{"compound": "Al(MeCp)I adsorbed on Al-terminated D023-ZrAl3(110)", "method": "rev-vdW-DF2", "remark": "some starts fell apart, so it may be short-lived", "minimum adsorbate–surface Al–Zr distance [angstrom]": 2.70, "shortest aluminum-aluminum bond from adsorbate to surface [angstrom]": 2.84, "minimum adsorbate–surface I–Al distance [angstrom]": 2.78, "maximum C-C bond length within the adsorbate [angstrom]": 1.49, "longest Al–C bond in the adsorbed species [angstrom]": 2.48, "d_Al–I of the adsorbed species [angstrom]": 2.94}